Computed values

Task: estimate the r2SCAN result for Tl2HgSnSe4 in I-42m, #121.
Answer: electronic permittivity by r2SCAN 9.27

Q: What does r2SCAN give for NaLaS2 in R3m, #160?
A: The electronic permittivity by r2SCAN is 4.75.